rVV10 run on GaB₃N₂Sb₂ (space group Pmm2, No. 25) finished: crystallographic density D_x = 4.854 g/cc, average nearest-neighbor distance ⟨d_NN⟩ = 1.712 Å, a = 3.447 Å, cell parameter along the c axis = 5.929 Å, mean first-shell distance at the Sb site = 2.217 Å
DFT (PBE) run on anatase-type tin dioxide, (100)-plane biaxial strain: -1.5% (remark: doubtful) finished: m_h* (harmonic average over directions) = 3.036 mₑ